DFT results

According to r²SCAN+rVV10, the (001) surface plane of mercury cadmium manganese telluride (Hg3Cd8MnTe12) (P1, triclinic) (remark: may be polar) has a surface energy of 0.48 J/m2. According to r²SCAN+rVV10, the (001) surface plane of thallium holmium telluride (TlHoTe4) (P4/nbm, tetragonal) (remark: may be polar) has a surface energy of 0.45 J/m2. At the r²SCAN+rVV10 level, the (151) surface of TaNi5 (Cmmm) (no spin) shows a surface energy of 2.91 J/m2. According to r²SCAN+D4, 1T-HfS2(0001) has a surface energy of 0.11 J/m2. At the DFT-r2SCAN level, the (111) surface plane of palladium platinum antimonide (PdPt6Sb) (Fm-3m, cubic) shows a surface energy of 1.35 J/m2. At the r²SCAN+U level, the (11-1) surface plane of MoO(PO4) (Cc, monoclinic) shows a surface energy of 1.17 J/m2. At the r²SCAN+rVV10 level, the (010) surface plane of silver cadmium aluminum telluride (AgCdAlTe3) (Cc, monoclinic) shows a surface energy of 0.40 J/m2. At the DFT-r2SCAN level, the (10-4) surface plane of lithium niobium oxide (Li11Nb12O36) (P1, triclinic) shows a surface energy of 0.76 J/m2. At the r²SCAN+rVV10 level, Au3Al(NO2)4(NO3)16(001) (P-1, triclinic) (remark: may be polar) shows a surface energy of 0.31 J/m2. According to r²SCAN+rVV10, Ag4HgGe2S7(001) (Cc, monoclinic) has a surface energy of 0.45 J/m2. At the DFT-r2SCAN level, the (01-11) surface plane of zinc titanium nitride (ZnTiN2) (P3m1, trigonal) (remark: may be polar) shows a surface energy of 1.52 J/m2. According to DFT-r2SCAN, the (121) surface plane of molybdenum ruthenium boride (Mo2RuB2) (Pnnm, orthorhombic) has a surface energy of 3.09 J/m2.